First-principles data

Crystal	Symmetry	System	Functional	Remark	Result	experiment
KBi₂NbO₆	No. 146	-	MACE-MPA-0 (machine-learned potential)	-	stiffness matrix element C44 22.48 GPa; Hill-averaged Poisson ratio 0.361; v_L (polycrystal) 3.889 km s⁻¹; transverse sound velocity v_t of the polycrystalline aggregate 1.816 km s⁻¹; θ_D from elastic constants 238.1 K	-
Co₃Pt₂Pd₂Ni	No. 115	-	EAM (force field)	-	stiffness matrix element C44 96.50 GPa; Hill-averaged Poisson ratio 0.368; v_L (polycrystal) 4.728 km s⁻¹; transverse sound velocity v_t of the polycrystalline aggregate 2.159 km s⁻¹; θ_D from elastic constants 308.7 K	-
As₆WO₁₂	No. 148	-	PET-OMat-S (machine-learned potential)	-	stiffness matrix element C44 5.06 GPa; Hill-averaged Poisson ratio 0.123; v_L (polycrystal) 1.604 km s⁻¹; transverse sound velocity v_t of the polycrystalline aggregate 1.051 km s⁻¹; θ_D from elastic constants 131.3 K	-
Mn₂Co₄SiGe	No. 123	-	SevenNet-0 (machine-learned potential)	-	stiffness matrix element C44 80.81 GPa; Hill-averaged Poisson ratio 0.403; v_L (polycrystal) 5.499 km s⁻¹; transverse sound velocity v_t of the polycrystalline aggregate 2.215 km s⁻¹; θ_D from elastic constants 331.4 K	-
RhCo6Pt	P-6m2	-	MACE-MPA-0 (machine-learned potential)	-	stiffness matrix element C44 82.60 GPa; Hill-averaged Poisson ratio 0.307; v_L (polycrystal) 5.531 km s⁻¹; transverse sound velocity v_t of the polycrystalline aggregate 2.920 km s⁻¹; θ_D from elastic constants 424.1 K	-
Sr₄PBiO	No. 107	-	MACE-MPA-0+D3(BJ) (machine-learned potential)	-	stiffness matrix element C44 21.02 GPa; Hill-averaged Poisson ratio 0.256; v_L (polycrystal) 3.933 km s⁻¹; transverse sound velocity v_t of the polycrystalline aggregate 2.251 km s⁻¹; θ_D from elastic constants 243.1 K	-
CaAuCdGe2	I-4m2	-	MACE-MPA-0 (machine-learned potential)	-	stiffness matrix element C44 10.23 GPa; Hill-averaged Poisson ratio 0.388; v_L (polycrystal) 3.320 km s⁻¹; transverse sound velocity v_t of the polycrystalline aggregate 1.421 km s⁻¹; θ_D from elastic constants 171.6 K	-
WPt₅	No. 123	at the lattice parameters of CrPt₅	r²SCAN	-	stiffness matrix element C44 108.8 GPa; Hill-averaged Poisson ratio 0.361; v_L (polycrystal) 4.531 km s⁻¹; transverse sound velocity v_t of the polycrystalline aggregate 2.112 km s⁻¹; θ_D from elastic constants 286.8 K	-
In₃PAs₂	No. 164	-	PET-OMat-S (machine-learned potential)	-	stiffness matrix element C44 32.32 GPa; Hill-averaged Poisson ratio 0.359; v_L (polycrystal) 3.561 km s⁻¹; transverse sound velocity v_t of the polycrystalline aggregate 1.669 km s⁻¹; θ_D from elastic constants 197.0 K	-
MgGa₂SnO₆	No. 164	-	MACE-MPA-0+D3(BJ) (machine-learned potential)	-	stiffness matrix element C44 17.92 GPa; Hill-averaged Poisson ratio 0.240	-
In₅GeS₄	No. 87	-	SevenNet-l3i5 (machine-learned potential)	-	stiffness matrix element C44 16.37 GPa; Hill-averaged Poisson ratio 0.300; v_L (polycrystal) 3.471 km s⁻¹; transverse sound velocity v_t of the polycrystalline aggregate 1.855 km s⁻¹; θ_D from elastic constants 218.7 K	-
SiPd₂	No. 139	-	SevenNet-0 (machine-learned potential)	doubtful: it relaxed to a cell whose proportions differ from the given one's by over 8%	stiffness matrix element C44 19.85 GPa; highest Γ-point phonon frequency of the simulation cell 228.9 1/cm; Hill-averaged Poisson ratio 0.441; v_L (polycrystal) 4.475 km s⁻¹; transverse sound velocity v_t of the polycrystalline aggregate 1.452 km s⁻¹; θ_D from elastic constants 202.3 K	SiPd2 (P-62m): Debye temperature 337 K (calorimetric, low-temperature specific heat)